Calculated properties

With r2SCAN+rVV10//rev-vdW-DF2, we obtain for the reaction Ru(cymene)(chd)* → Ru(cyclo[CH2CHCHCHCHCH])(cymene)* + H* on Ru(0001) precovered with 7.5 O per nm² (1.59 nm² cell, chd: 1,3-cyclohexadiene, cymene: p-cymene) (remark: the same calculation in rev-vdW-DF2 missed its lab check on clean surfaces' barriers; includes a transfer of charge that depends on the cell, and is probably overstated) an ETS − EIS, with the adsorbed reactant as initial state of 0.52 eV. With optB88-vdW//rev-vdW-DF2, we obtain for MoOCl4(a) → MoCl4(a) + O(a) on Si-terminated Mo3Si(110) predosed to a coverage of 5.2 I atoms/nm² (1.35 nm² cell) (remark: the same calculation in rev-vdW-DF2 missed its lab check on clean surfaces' barriers; the layer rearranges into a higher form than its reference, and a lower one may exist) an ETS − EIS, with the adsorbed reactant as initial state of 1.44 eV and a transition-state energy relative to the gas-phase reactant of -1.02 eV.